DFT results

1. tetragonal MnAu₄ [I4/m]: r²SCAN+DMFT at 600 K with a fixed double counting, paramagnetic, from the conductivity under 0.5 eV plasma energy of the conductivity under 0.5 eV by DMFT 4.64 eV
2. rhombohedral Mg₂Fe₃Al [R3̄m]: r²SCAN+DMFT at 600 K with a fixed double counting, paramagnetic, from the conductivity under 0.5 eV plasma energy of the conductivity under 0.5 eV by DMFT 3.95 eV
3. tetragonal LaYMn₄Si₄ [P4/mmm], double counting: fixed, bands: r2scan, kelvin: 600, wavelength: 730: r²SCAN+DMFT at 600 K with a fixed double counting, paramagnetic, from the conductivity under 0.5 eV plasma energy of the conductivity under 0.5 eV by DMFT 3.03 eV
4. Ho2Fe2Si2C [C2/m]: r²SCAN+DMFT at 600 K with a fixed double counting, paramagnetic, from the conductivity under 0.5 eV plasma energy of the conductivity under 0.5 eV by DMFT 2.73 eV